According to DFT (r2SCAN), Al1 C2 Sn1 Ti4 (space group #187) has a unscreened plasma energy of free electrons of 3.80 eV, a least unscreened plasma energy over polarisations of 2.67 eV, a lowest plasmon of 16.40 eV, a sunlight absorbed by an opaque piece of 48 %, a daylight through a 10 nm film of 27 % and a width of hyperbolic range of 0.00 eV.

At the DFT (r2SCAN) level, Ag2Zn5 (space group R-3m) shows a wavelength (dip in reflectance) of 540 nm and a reflectance (dip in reflectance) of 71 %.